When CdTaNbO6 (Cm, No. 8) is calculated with MACE-MPA-0 (machine-learned potential), the shear modulus (Hill average) is 43.10 GPa, the Young's modulus (Hill average) is 113.3 GPa, the highest zone-centre vibration of the computed cell is 812.7 cm⁻¹, the energy of mixing from CdTa2O6 and CdNb2O6 in the C2/m structure is -0.753 meV/atom, the Poisson's ratio (Hill average) is 0.314 and the longitudinal speed of sound in a polycrystal is 4.993 km/s. When Cs2PtCl2Br2 (Pmm2, No. 25) is calculated with PET-OMat-S (machine-learned potential), the shear modulus (Hill average) is 4.91 GPa, the Young's modulus (Hill average) is 12.32 GPa, the Poisson's ratio (Hill average) is 0.255, the longitudinal speed of sound in a polycrystal is 1.956 km/s, the transverse speed of sound in a polycrystal is 1.121 km/s and the elastic Debye temperature is 106.6 K. We ran GGA-PBEsol on CsRbMgFeH6 (P3m1, No. 156) and found that its shear modulus (Hill average) is 12.96 GPa, its Young's modulus (Hill average) is 32.44 GPa, its highest zone-centre vibration of the computed cell is 1629 cm⁻¹, its energy of mixing from Rb2MgFeH6 and Cs2MgFeH6 in the P-3m1 structure is 1.748 meV/atom, its Poisson's ratio (Hill average) is 0.251 and its longitudinal speed of sound in a polycrystal is 3.442 km/s. When ordered InTe0.25S0.75 (Pm, No. 6) is calculated with MACE-MPA-0+D3(BJ) (machine-learned potential) (remark: doubtful: it relaxed to a cell whose proportions differ from the given one's by over 8%), the shear modulus (Hill average) is 17.66 GPa, the Young's modulus (Hill average) is 46.00 GPa and the Poisson's ratio (Hill average) is 0.303. When RhCoZnAl (F-43m, No. 216) is calculated with SevenNet-l3i5 (machine-learned potential), the shear modulus (Hill average) is 55.39 GPa, the Young's modulus (Hill average) is 152.1 GPa, the elastic constant C11 is 246.6 GPa, the elastic constant C12 is 175.2 GPa, the elastic constant C44 is 74.34 GPa and the Poisson's ratio (Hill average) is 0.373. We ran MACE-MPA-0 (machine-learned potential) on MnFeCo3Pd3 (C2/m, No. 12) and found that its shear modulus (Hill average) is 75.65 GPa, its Young's modulus (Hill average) is 196.3 GPa, its highest zone-centre vibration of the computed cell is 243.3 cm⁻¹, its Poisson's ratio (Hill average) is 0.298, its longitudinal speed of sound in a polycrystal is 5.273 km/s and its transverse speed of sound in a polycrystal is 2.830 km/s. We ran MACE-MPA-0 (machine-learned potential) on V2Pt9Ga (P4/mmm, No. 123) and found that its shear modulus (Hill average) is 90.64 GPa, its Young's modulus (Hill average) is 241.5 GPa, its elastic constant C11 is 344.8 GPa, its elastic constant C12 is 195.4 GPa, its elastic constant C13 is 189.5 GPa and its elastic constant C33 is 321.0 GPa. When VZn2Ga (P4/mmm) is calculated with PET-OMat-S (machine-learned potential), the shear modulus (Hill average) is 64.82 GPa, the Young's modulus (Hill average) is 163.2 GPa, the elastic constant C11 is 190.0 GPa, the elastic constant C12 is 90.65 GPa, the elastic constant C13 is 70.85 GPa and the elastic constant C33 is 173.2 GPa. We ran SevenNet-l3i5 (machine-learned potential) on ordered CaRhFeAs0.5P1.5 (C2, No. 5) and found that its shear modulus (Hill average) is 51.90 GPa, its Young's modulus (Hill average) is 136.8 GPa, its highest zone-centre vibration of the computed cell is 394.5 cm⁻¹, its energy of mixing from CaRhFeP2 and CaRhFeAs2 in the I-4m2 structure is -8.724 meV/atom, its Poisson's ratio (Hill average) is 0.318 and its longitudinal speed of sound in a polycrystal is 5.679 km/s. When Cd3ZnTe3Se (Cm) is calculated with GGA-PBEsol, the shear modulus (Hill average) is 16.85 GPa, the Young's modulus (Hill average) is 45.12 GPa, the highest zone-centre vibration of the computed cell is 196.9 cm⁻¹, the energy of mixing from Cd3ZnTe4 and Cd3ZnSe4 in the I-42m structure is 7.179 meV/atom, the Poisson's ratio (Hill average) is 0.339 and the longitudinal speed of sound in a polycrystal is 3.442 km/s. We ran MACE-MPA-0 (machine-learned potential) on Ca3Pt3Ni2PdGe6 (F222, No. 22) and found that its shear modulus (Hill average) is 25.86 GPa, its Young's modulus (Hill average) is 70.60 GPa, its highest zone-centre vibration of the computed cell is 210.5 cm⁻¹, its energy of mixing from CaPtPdGe2 and CaPtNiGe2 in the I-4m2 structure is -6.95 meV/atom, its Poisson's ratio (Hill average) is 0.365 and its longitudinal speed of sound in a polycrystal is 3.846 km/s. When TaTi3P4 (C2, No. 5) is calculated with PET-OMat-S (machine-learned potential), the shear modulus (Hill average) is 77.85 GPa, the Young's modulus (Hill average) is 197.6 GPa, the highest zone-centre vibration of the computed cell is 375.0 cm⁻¹, the energy of mixing from TiP and TaP in the I41md structure is -3.702 meV/atom, the Poisson's ratio (Hill average) is 0.269 and the longitudinal speed of sound in a polycrystal is 6.433 km/s. When PtPdNi2 (R3m, No. 160) is calculated with SevenNet-0 (machine-learned potential), the shear modulus (Hill average) is 60.49 GPa, the Young's modulus (Hill average) is 165.3 GPa, the elastic constant C11 is 298.5 GPa, the elastic constant C12 is 174.6 GPa, the elastic constant C13 is 140.4 GPa and the elastic constant C33 is 352.8 GPa. When Ca2CdO3 (Immm, No. 71) is calculated with SevenNet-l3i5+D3(BJ) (machine-learned potential), the shear modulus (Hill average) is 59.98 GPa, the Young's modulus (Hill average) is 153.3 GPa, the Poisson's ratio (Hill average) is 0.278, the longitudinal speed of sound in a polycrystal is 6.302 km/s, the transverse speed of sound in a polycrystal is 3.495 km/s and the elastic Debye temperature is 486.1 K. When Sr3Pt4Ge2 (C2/m, No. 12) is calculated with PET-MAD-S 1.6 (machine-learned potential), the shear modulus (Hill average) is 22.35 GPa, the Young's modulus (Hill average) is 60.53 GPa, the Poisson's ratio (Hill average) is 0.354, the longitudinal speed of sound in a polycrystal is 3.246 km/s, the transverse speed of sound in a polycrystal is 1.544 km/s and the elastic Debye temperature is 180.8 K. When ordered FeNi6Al0.5Ga0.5 (I4/mmm, No. 139) is calculated with MACE-MPA-0 (machine-learned potential), the shear modulus (Hill average) is 90.76 GPa, the Young's modulus (Hill average) is 235.1 GPa, the highest zone-centre vibration of the computed cell is 308.7 cm⁻¹, the energy of mixing from FeNi6Ga and FeNi6Al in the P4/mmm structure is -0.077 meV/atom, the Poisson's ratio (Hill average) is 0.295 and the longitudinal speed of sound in a polycrystal is 6.096 km/s. When CdHg2SeTe2 (Imm2, No. 44) is calculated with GGA-PBEsol, the shear modulus (Hill average) is 14.10 GPa, the Young's modulus (Hill average) is 38.28 GPa, the Poisson's ratio (Hill average) is 0.357, the longitudinal speed of sound in a polycrystal is 2.959 km/s, the transverse speed of sound in a polycrystal is 1.395 km/s and the elastic Debye temperature is 146.7 K. We ran PET-OMat-S (machine-learned potential) on VFe2Pt3 (P4/mmm, No. 123) and found that its shear modulus (Hill average) is 95.90 GPa, its Young's modulus (Hill average) is 246.8 GPa, its elastic constant C11 is 364.3 GPa, its elastic constant C12 is 39.39 GPa, its elastic constant C13 is 155.5 GPa and its elastic constant C33 is 320.9 GPa. When ordered Zn0.5Hg0.5Se (Cm, No. 8) is calculated with MACE-MPA-0 (machine-learned potential), the shear modulus (Hill average) is 16.71 GPa, the Young's modulus (Hill average) is 44.80 GPa, the highest zone-centre vibration of the computed cell is 191.5 cm⁻¹, the energy of mixing from ZnSe and HgSe in the P63mc structure is 22.93 meV/atom, the Poisson's ratio (Hill average) is 0.340 and the longitudinal speed of sound in a polycrystal is 3.263 km/s. We ran PET-OMat-S (machine-learned potential) on Nb3Mo2CrN6 (C2/m, No. 12) (remark: not the ground state) and found that its shear modulus (Hill average) is 174.8 GPa, its Young's modulus (Hill average) is 435.5 GPa, its Poisson's ratio (Hill average) is 0.245, its longitudinal speed of sound in a polycrystal is 8.020 km/s, its transverse speed of sound in a polycrystal is 4.659 km/s and its elastic Debye temperature is 704.6 K. When Cs4PtO4 (C2/m, No. 12) is calculated with MACE-MPA-0 (machine-learned potential), the shear modulus (Hill average) is 8.85 GPa, the Young's modulus (Hill average) is 23.01 GPa, the Poisson's ratio (Hill average) is 0.300, the longitudinal speed of sound in a polycrystal is 2.354 km/s, the transverse speed of sound in a polycrystal is 1.259 km/s and the elastic Debye temperature is 141.1 K. When ordered In0.2Ga0.8P0.2As0.8 (Imm2, No. 44) is calculated with PET-MAD-S 1.6 (machine-learned potential), the shear modulus (Hill average) is 38.55 GPa, the Young's modulus (Hill average) is 96.19 GPa, the Poisson's ratio (Hill average) is 0.247, the Vickers hardness (empirical estimate) is 5.822 GPa, the longitudinal speed of sound in a polycrystal is 4.722 km/s and the transverse speed of sound in a polycrystal is 2.735 km/s. We ran r2SCAN meta-GGA on LiCuAl2Se4 (I-42m, No. 121) and found that its shear modulus (Hill average) is 25.51 GPa, its Young's modulus (Hill average) is 66.52 GPa, its elastic constant C11 is 79.17 GPa, its elastic constant C12 is 51.32 GPa, its elastic constant C13 is 42.86 GPa and its elastic constant C33 is 77.00 GPa. We ran MACE-MPA-0 (machine-learned potential) on Y8FeGa2 (C2/m, No. 12) and found that its shear modulus (Hill average) is 15.72 GPa, its Young's modulus (Hill average) is 42.57 GPa, its Poisson's ratio (Hill average) is 0.354, its longitudinal speed of sound in a polycrystal is 3.652 km/s, its transverse speed of sound in a polycrystal is 1.736 km/s and its elastic Debye temperature is 195.7 K. We ran GGA-PBEsol on BaMgSi (Pnma, No. 62) and found that its shear modulus (Hill average) is 25.17 GPa, its Young's modulus (Hill average) is 61.98 GPa, its Poisson's ratio (Hill average) is 0.232, its longitudinal speed of sound in a polycrystal is 4.293 km/s, its transverse speed of sound in a polycrystal is 2.538 km/s and its elastic Debye temperature is 279.4 K. We ran MACE-MPA-0 (machine-learned potential) on ordered TlO3Br0.5Cl0.5 (R3m, No. 160) (remark: doubtful: it relaxed to a cell whose proportions differ from the given one's by over 8%) and found that its shear modulus (Hill average) is 7.16 GPa, its Young's modulus (Hill average) is 18.93 GPa, its elastic constant C11 is 41.30 GPa, its elastic constant C12 is 21.05 GPa, its elastic constant C13 is 13.37 GPa and its elastic constant C33 is 14.07 GPa. When Cr4AgZnSe8 (F-43m, No. 216) is calculated with PET-OMat-S (machine-learned potential), the shear modulus (Hill average) is 25.28 GPa, the Young's modulus (Hill average) is 67.55 GPa, the elastic constant C11 is 97.58 GPa, the elastic constant C12 is 54.34 GPa, the elastic constant C44 is 28.06 GPa and the highest zone-centre vibration of the computed cell is 283.2 cm⁻¹. We ran SevenNet-l3i5 (machine-learned potential) on Ba3FeTa2O9 (P-3m1, No. 164) and found that its shear modulus (Hill average) is 39.72 GPa, its Young's modulus (Hill average) is 108.0 GPa, its elastic constant C11 is 209.1 GPa, its elastic constant C12 is 95.68 GPa, its elastic constant C13 is 79.71 GPa and its elastic constant C33 is 227.6 GPa. We ran PET-OMAD-S (machine-learned potential) on Y2SbTe (P4/mmm, No. 123) and found that its shear modulus (Hill average) is 31.00 GPa, its Young's modulus (Hill average) is 80.06 GPa, its elastic constant C11 is 104.0 GPa, its elastic constant C12 is 74.16 GPa, its elastic constant C13 is 13.00 GPa and its elastic constant C33 is 167.4 GPa. When In8Sn3 (C2/m, No. 12) is calculated with MACE-MPA-0 (machine-learned potential) (remark: doubtful: it relaxed to a cell whose proportions differ from the given one's by over 8%), the shear modulus (Hill average) is 4.24 GPa, the Young's modulus (Hill average) is 12.20 GPa, the Poisson's ratio (Hill average) is 0.440, the longitudinal speed of sound in a polycrystal is 2.366 km/s, the transverse speed of sound in a polycrystal is 0.776 km/s and the elastic Debye temperature is 87.28 K. When CdHg4ZnS6 (Cm, No. 8) is calculated with PET-OMat-S (machine-learned potential), the shear modulus (Hill average) is 18.82 GPa, the Young's modulus (Hill average) is 50.38 GPa, the Poisson's ratio (Hill average) is 0.338, the longitudinal speed of sound in a polycrystal is 3.485 km/s, the transverse speed of sound in a polycrystal is 1.722 km/s and the elastic Debye temperature is 195.4 K. When ordered Cd0.25Hg0.5Zn0.25S (I-42m, No. 121) is calculated with SevenNet-0 (machine-learned potential), the shear modulus (Hill average) is 16.40 GPa, the Young's modulus (Hill average) is 44.63 GPa, the elastic constant C11 is 65.58 GPa, the elastic constant C12 is 47.53 GPa, the elastic constant C13 is 47.21 GPa and the elastic constant C33 is 65.75 GPa.